Within evGW0, Ba$_2$ZnSe$_3$ [#62] is found to have a theoretical band-gap energy of 3.4 eV.
Within DFT-r2SCAN, the (110) surface of MnGa2 [P4/mmm] is found to have a surface energy γ of 1.2 J/m^2.